Computed values

pristine RuAl(110), I atom (bonded to 2 Ru and Al of the surface) of reacted SiH2I2 (split into SiH (on Ru), H (on Ru), I (on Ru) and I (on Al and Ru)), surface coverage 1.00 nm⁻² by r2SCAN+rVV10 (remark: other products may be lower) => closest I–Ru contact distance to the surface 2.72 Å, longest I–Ru bond length to the surface 2.73 Å, r(I_ads–Al_surf) 2.98 Å, height relative to the topmost heavy atom of the surface before adsorption 2.3 Å